Calculated properties

formula, symmetry, case, method, remark, result
orthorhombic AuW, Cmme, -, r2SCAN+SOC, -, density of states within about 0.2 eV of the Fermi energy 0.516 states/eV per atom; mean Fermi velocity ⟨v_F⟩ 5.102 10⁵ m/s
cubic AlCoRuZr, F-43m, -, DFT (PBEsol), -, density of states within about 0.2 eV of the Fermi energy 0.161 states/eV per atom; mean Fermi velocity ⟨v_F⟩ 3.412 10⁵ m/s; G_Hill 97.98 GPa; Hill-averaged Young's modulus 251.9 GPa; single-crystal elastic constant C11 334.8 GPa; single-crystal elastic constant C12 126.0 GPa
tetragonal Pd2PtSn, P4/mmm, -1.5% biaxial strain parallel to (001), MS-B86bl, "doubtful: the average over energy may be far from the value at the Fermi level itself, and can even change the other way", density of states within about 0.2 eV of the Fermi energy 0.306 states/eV per atom
rhombohedral Au3In2Sb5, R3m, -, r2SCAN meta-GGA, -, density of states within about 0.2 eV of the Fermi energy 0.524 states/eV per atom
cubic CuHfInIr, F-43m, -, rSCAN, -, density of states within about 0.2 eV of the Fermi energy 0.559 states/eV per atom; mean Fermi velocity ⟨v_F⟩ 4.718 10⁵ m/s
orthorhombic AsGaP4Sb4, Imm2, in the In4GaP4As lattice, DFT (PBEsol), -, density of states within about 0.2 eV of the Fermi energy 0.492 states/eV per atom
tetragonal GaNSr, P4/nmm, "ε_[100] = -2%, uniaxial", HSE06 hybrid DFT, -, density of states within about 0.2 eV of the Fermi energy 0.149 states/eV per atom; ΔE vs. the undeformed cell 2.568 meV/atom; applied uniaxial stress (σ > 0 for tension) -2.228 GPa
Pt6AuBi, Fm-3m, -, SCAN, -, density of states within about 0.2 eV of the Fermi energy 0.793 states/eV per atom
Sc2ZnIn, Fm-3m, -, HSEsol, -, density of states within about 0.2 eV of the Fermi energy 0.514 states/eV per atom; mean Fermi velocity ⟨v_F⟩ 4.193 10⁵ m/s
tetragonal Cu4MnSe4, I-42m, at p = 16 GPa, DFT (PBEsol), -, density of states within about 0.2 eV of the Fermi energy 0.290 states/eV per atom; spin polarization near E_F 94.93 %; maximum atom-resolved spin moment 2.948 μ_B
tetragonal Au3LiLu4, P4/mmm, -, HSE06 hybrid DFT, -, density of states within about 0.2 eV of the Fermi energy 0.453 states/eV per atom; G_Hill 34.04 GPa; Hill-averaged Young's modulus 86.36 GPa; single-crystal elastic constant C11 104.5 GPa; single-crystal elastic constant C12 50.35 GPa; single-crystal elastic constant C13 41.15 GPa
NaCl-type AsB, -, -, HSE06 hybrid DFT, -, density of states within about 0.2 eV of the Fermi energy 0.339 states/eV per atom; mean Fermi velocity ⟨v_F⟩ 13.94 10⁵ m/s